Calculated properties

Within r2SCAN, SrAlB3O7 (Cmme) is found to have a highest lattice vibrational frequency of 1384 1/cm, a highest zone-center longitudinal optical phonon frequency of 1383 1/cm, an average phonon frequency ⟨ω⟩ of 593 1/cm, a Debye temperature θD from the average phonon frequency of 1138 K, a largest gap in the phonon spectrum of 10 1/cm and a zero-point energy correction of 110.3 meV/atom. P-type transport in Mg3AsN (P4/mbm) was studied in r²SCAN+SOC, where its thermoelectric power (TEP) at 600 K with doping of 1e+18 per cubic centimetre equals 566 uV/K, its thermoelectric power (TEP) at 600 K with doping of 1e+19 per cubic centimetre equals 370 uV/K, its thermoelectric power (TEP) at 600 K with doping of 1e+20 per cubic centimetre equals 192 uV/K and its thermoelectric power (TEP) at 600 K with doping of 1e+21 per cubic centimetre equals 85 uV/K. Within r2SCAN, orthorhombic cesium alanate is found to have a highest lattice vibrational frequency of 1807 1/cm, a highest zone-center longitudinal optical phonon frequency of 1807 1/cm, an average phonon frequency ⟨ω⟩ of 679 1/cm, a Debye temperature θD from the average phonon frequency of 1302 K, a largest gap in the phonon spectrum of 833 1/cm and a zero-point energy correction of 126.2 meV/atom. Y2CuAuO4 (P-6m2) was studied in HSE06, where its high-frequency dielectric constant equals 4.41, its index of refraction equals 2.10, its n_max − n_min equals 0.129, its normal-incidence reflectivity from ε∞ equals 0.126 and its high-frequency polarizability α∞ equals 16.2 Å³ per formula unit. Within r²SCAN+rVV10, Ba3In2P4 (Pnnm) is found to have a single-axis rms displacement u_rms (Ba, 0 K) of 0.041 Å, a single-axis rms displacement u_rms (In, 0 K) of 0.040 Å and a single-axis rms displacement u_rms (P, 0 K) of 0.053 Å. rubidium lanthanum tungstate (C2/m) was studied in r2SCAN, where its highest lattice vibrational frequency equals 951 1/cm, its highest zone-center longitudinal optical phonon frequency equals 943 1/cm, its average phonon frequency ⟨ω⟩ equals 352 1/cm, its Debye temperature θD from the average phonon frequency equals 675 K, its largest gap in the phonon spectrum equals 44 1/cm and its zero-point energy correction equals 65.5 meV/atom. Within HSE06+SOC, p-type transport in LaAuO3 (Pbcm) is found to have a peak relaxation-time-normalized power factor at room temperature of 18 ×10¹⁰ W/(m K² s), a peak relaxation-time-normalized power factor at 600 K of 26 ×10¹⁰ W/(m K² s) and a peak relaxation-time-normalized power factor at 900 K of 27 ×10¹⁰ W/(m K² s). Within r2SCAN, Ti4N5 (I4/m) is found to have a ħΩ_p of 3.6 eV, an rms Fermi velocity √⟨v_F²⟩ of 0.47 ×10⁶ m/s, an ω_log of 21 meV, a ħω̄_2 of 34 meV, a λ⟨ω²⟩ of 1200 meV² and a phonon energy at 50% of the integrated e-ph coupling strength λ of 17 meV. K2ScSi4O10F (I4/m) was studied in r2SCAN, where its highest polar LO phonon frequency equals 1168 1/cm. Within r²SCAN+U and HSE06, Ba2YMoO6 (C2/m) is found to have a frequency of the most intense IR-active phonon of 555 1/cm, an integrated molar absorption coefficient of the strongest IR band of 2173 km/mol, a combined IR intensity of all vibrational modes of 12921 km/mol and a highest polar LO phonon frequency of 754 1/cm. Within HSE06+SOC, ordered Ag2Te0.75Se0.25 (P1) is found to have a σ/τ (undoped, 300 K) of 3.8e-05 ×10¹⁸ per Ω m s, a σ/τ (undoped, 600 K) of 0.023 ×10¹⁸ per Ω m s and a σ/τ (undoped, 900 K) of 0.24 ×10¹⁸ per Ω m s. wurtz-stannite Ag2CdGeS4 was studied in r²SCAN+SOC (remark: The undoped crystal's own electrons and holes change the coefficient by 10 μV/K or more up to 10¹⁸ per cm³ at 900 K, and the second set's often at heavier doping and lower temperature too. Those values hang on the gap, and on giving electrons and holes the same relaxation time. r2SCAN usually makes a gap too narrow. HSE06 gives these bands a gap of 1.75 eV), where its intrinsic Seebeck coefficient at 600 K with DOS scattering equals -891 uV/K and its intrinsic Seebeck coefficient at 900 K with DOS scattering equals -586 uV/K. Within r2SCAN, Ba2Bi2O7 (Imma) is found to have a highest polar LO phonon frequency of 625 1/cm. Within r2SCAN, indium metaphosphate (Cc) (T = 300 K) is found to have an a-axis lattice thermal conductivity of a single 100 nm grain of 1.4 W/(m K), a κL along b in a single 100 nm grain of 1.4 W/(m K) and an intragranular κ_lat along the c axis (grain size 100 nm) of 1.5 W/(m K). BeGeSb2 (I-42d) was studied in r²SCAN+SOC (remark: The undoped crystal's own electrons and holes change the coefficient by 10 μV/K or more up to 10¹⁹ per cm³ at 300 K, up to 10¹⁹ at 600 K and up to 10²⁰ at 900 K, and the second set's often at heavier doping and lower temperature too. Those values hang on the gap, and on giving electrons and holes the same relaxation time. r2SCAN usually makes a gap too narrow. HSE06 gives these bands a gap of 0.36 eV), where its Seebeck coefficient at zero doping and T = 300 K equals 22 uV/K, its Seebeck coefficient at zero doping and T = 600 K equals 25 uV/K and its Seebeck coefficient at zero doping and T = 900 K equals 23 uV/K. B20 nickel monosilicide was studied in r2SCAN, where its ħω_max equals 50 meV.